Ti2WB2 (P4/mbm), (100) surface, 9.0 Å film | r2SCAN+D3(BJ)-ATM | N(E) within ~0.2 eV of E_F: 0.542 states/eV per atom